Computed values

Compound  Method  Remark  Result
single adatom of Ru at a step of type A (square microfacet) on Re(0001)  DFT (PBEsol)  the same calculation in r2SCAN+rVV10 missed its lab check on barriers  upper-terrace diffusion barrier (hopping) 0.643 eV; energy barrier for hops parallel to the step, at its lower edge 1.212 eV; descent saddle-point energy for the hop mechanism, relative to the upper-edge adsorption site 1.167 eV; excess energy of the hop-down transition state over the terrace-hop transition state 0.404 eV; energy barrier for an adatom at the upper step edge to descend by exchange with a step-edge atom 0.766 eV; excess energy of the exchange-descent transition state over the terrace-diffusion transition state 0.002 eV
adsorbed Rh monomer at a type-B step (triangular microfacet) on Au(111)  RPBE  the same calculation in r2SCAN+rVV10 missed its lab check on barriers; the adatom is metastable, as it's lower once it enters or rearranges the surface; functionals disagree on its spin  upper-terrace diffusion barrier (hopping) 0.159 eV
single Mg adatom at a close-packed step of Ir(100)  DFT (PBEsol)  the same calculation in r2SCAN+rVV10 missed its lab check on barriers  upper-terrace diffusion barrier (hopping) 0.625 eV; energy barrier for hops parallel to the step, at its lower edge 0.415 eV; descent saddle-point energy for the hop mechanism, relative to the upper-edge adsorption site 0.986 eV; excess energy of the hop-down transition state over the terrace-hop transition state 0.418 eV